DFT results

crystal	symmetry	method	remark	G_Hill [GPa]	VRH-averaged elastic modulus E [GPa]	elastic stiffness c11 [GPa]	elastic stiffness c12 [GPa]	elastic stiffness c13 [GPa]	elastic stiffness c33 [GPa]
AsIn2P	P-4m2	DFT-PBE	doubtful	26.52	68.29	94.00	25.13	41.59	77.74